Simulation summary

compound	symmetry	system	functional	remark	result
amorphous form of InGaZnO4	-	Ga atom (neighbours O at 1.85, 1.85 and 1.86 Å; H at 1.61 Å; nearest metal Zn at 2.81 Å; 1.61 Å from the defect) at an O vacancy holding one H (charge +1; as H on metal; the missing O was bonded to 2 Ga and 2 Zn; nearest metals Zn at 1.7 Å, Ga at 1.7 Å, Ga at 2.3 Å, Zn at 2.6 Å and Zn at 3.6 Å)	r2SCAN ΔSCF	not checked against measurements; a learned potential made the glass; without the cell's charged background, about 0.2 eV higher per unit of positive charge	E_B(Ga 2p) − ⟨E_B(Ga 2p, defect-free film)⟩ 0.07 eV
alpha-quartz SiO2	P3221	C on Si's site next to a vacancy of O, charge -1, spin 1/2, about C1 symmetry, nucleus: Si with 5 O at 1.64 to 1.88 Å, 2.79 Å from the atom with the most spin	hybrid DFT (HSE06)	-	net unpaired spin inside the atomic Voronoi polyhedron 0.017 electrons; site-projected net spin of s character (PAW sphere) 0.008 electrons; l = 1 component of the spin population in the atom's PAW sphere 0.009 electrons; integrated d spin density inside the atomic PAW sphere 0.002 electrons
2H-WSe2	-	Pd_{W}	hybrid DFT (HSE06)	-	distance between Pd and its nearest neighbor Se in the +1 charge state 2.42 Å; palladium displacement from the lattice site in the +1 charge state 0.53 Å; distance between Pd and its nearest neighbor Se in the 0 charge state 2.40 Å; palladium displacement from the lattice site in the 0 charge state 0.58 Å; distance between Pd and its nearest neighbor Se in the -1 charge state 2.41 Å; palladium displacement from the lattice site in the -1 charge state 0.62 Å
the gas-phase dissociative ionization e⁻ + Ru(CO)(PF3) → Ru(CO) + PF3⁺ + 2 e⁻	-	-	B2GP-PLYP-D3(BJ)//ωB97X-D3(BJ)	not checked against measurements; a ground state's spin is unsure	thermochemical threshold at 0 K 13.25 eV
ZnF2(110) surface	-	reaction Zn* + 2 F* + CH3OH(g) → Zn vacancy + ZnF(OCH3)(g) + HF(g) at a top Zn atom (originally bonded to 5 F), 1.65 nm² cell	ωB97M-V//r2SCAN+rVV10	r2SCAN+rVV10 missed its lab check on which materials etch	total reaction energy per atom removed 4.24 eV
the reaction CH2C(O)O* → CHC(O)O* + H* on Ru(10-11)	-	-	RPBE//rev-vdW-DF2	-	intrinsic activation energy of the surface step, from the adsorbed reactant 0.54 eV
O-O dimer formed by self-trapped holes (peroxide, defect charge +2) in an amorphous oxide with cation ratio In:Ga:Zn = 2:1:3	-	on atoms within a few Å of an O site at the top of the valence band, originally bonded to Zn at 1.88 Å, Zn at 1.91 Å, Zn at 1.93 Å, Zn at 1.99 Å, Fermi level at the conduction band minimum, against the perfect film	DFT (r2SCAN)	a learned potential made the glass; not checked against measurements, and a related check on crystals missed; one site in one model; the holes would rather be in the valence band	energy of formation for charge state +2 2.29 eV
C14 TaCr2	-	r2SCAN structure	DFT-PBEsol	-	ρλ along the a axis at constant λ 15.8 ×10⁻¹⁶ Ω m²; ρλ along the c axis at constant λ 10.5 ×10⁻¹⁶ Ω m²; constant-mean-free-path ρλ (harmonic mean over the three principal axes) 13.5 ×10⁻¹⁶ Ω m²
gas-phase reaction Al(CH3)I2 → AlI + CH3I	-	-	PBE0-D3(BJ)	-	imaginary frequency of the transition state (magnitude) 876 cm^-1; Al–C distance in the transition state, breaking bond 2.62 Å; Al–I distance in the transition state, breaking bond 2.729 Å; C-I separation at the saddle point for the nascent bond 2.58 Å
amorphous In-Ga-Zn-O (In:Ga:Zn = 3:1:2)	-	In atom (bonded to 6 O; 2.68 Å from the defect) at interstitial H (charge +1; as a hydroxyl; nearest metals Zn at 2.4 Å, In at 2.5 Å, In at 2.7 Å, Ga at 3.0 Å and In at 3.0 Å)	LAK on r2SCAN geometries	such values missed their lab check, which had only other elements; a learned potential made the glass	¹¹⁵In nuclear quadrupole coupling constant (C_Q) 209 MHz
a single Rh adatom on Mo(110), with half a layer of O in threefold hollows (2×1)	-	including any reaction with the surface	RPBE	the same calculation in r2SCAN+rVV10 missed its lab check; it reacts with the surface, and a lower structure may well be missing	E_bind vs. free atom (> 0 if bound) 4.13 eV
gas-phase reaction AlMe2(CH2Ph) → AlMe2 + CH2Ph	-	-	a collision-limit estimate on ωB97M(2)//PBE0-D3(BJ)	not checked against measurements	upper-bound log10 k(p→∞) at 200 °C, with k in s⁻¹ -14.5; upper-bound log10 k(p→∞) at 300 °C, with k in s⁻¹ -8.6; upper-bound log10 k(p→∞) at 400 °C, with k in s⁻¹ -4.4
decomposition of surface-bound CH3 to surface-bound CH2 and hydrogen adatom on Co(0001)	-	-	harmonic transition-state theory on r2SCAN+rVV10//rev-vdW-DF2	the same calculation in rev-vdW-DF2 missed its lab check on barriers	log10(k_1/s⁻¹), forward step, T = 200 °C 5.6; log10(k_1/s⁻¹), forward step, T = 300 °C 7.0; log10(k_1/s⁻¹), forward step, T = 400 °C 8.0; log₁₀(k_−1/s⁻¹), reverse step, per site with θ = 1 for each reacting adsorbate, T = 300 °C 8.6
bulk LaF3	P-3c1	etch reaction LaF3(s) + 2 CH3COOH(g) → LaF(CH3COO)2(g) + 2 HF(g)	RPBE//r2SCAN+rVV10	only r2SCAN+rVV10 has a lab check's verdict	total reaction energy per atom removed 2.41 eV
one P atom replacing one Si atom 0.5 Å under the Si-terminated (112) face of MoSi2 in its tetragonal form	-	-	rev-vdW-DF2	-	vertical position of P above the clean surface's outermost atoms -0.52 Å; P off-centering distance 0.07 Å; shortest d(P–Si) 2.46 Å; shortest d(P–Mo) 2.52 Å; partial charge on P from Bader analysis -0.72 e; largest atomic displacement in the host lattice 0.42 Å
normal Si-Si bond near the interface between SiO2 and Si0.5Ge0.5(001) strained to the Si lattice constant	-	1.6 Å into the Si0.5Ge0.5 from interface 1, total charge +1, reaction: Si-H-Si → Si-Si + H on a nearby anion	hybrid DFT (HSE06)	one path at one site in one model; not checked against measurements	activation barrier in the forward direction 1.48 eV